At the rev-vdW-DF2 level, atomic N adsorbed on Rh(111) precovered with 3.0 PF3 per nm² (1.01 nm² cell) shows a nearest surface Rh distance from adsorbate N of 1.89 angstrom.